Compound; Space group; Theory; Remark; Theoretical band gap [eV]; expt.
trigonal Te; -; HSE06; -; 0.6; band gap 0.33 eV (0 K, direct)
AsCdPSi; I212121, #24; HSE06; -; 1.8; -
Cs5Te3; I4/m, #87; G0W0 with spin-orbit coupling; -; 2.2; -
BiNdTe; P4/nmm, #129; r2SCAN; 4f levels left out; 0.0; -
Al2SbP; I-42d; an optimally tuned hybrid with spin-orbit coupling; -; 1.9; -
AsMnO4; P21/c, #14; HSE06; -; 3.1; -
Gd6WO12; R-3; HSE06; -; 4.6; -
BaIn2Rh; Cmcm, #63; r2SCAN; -; 0.0; -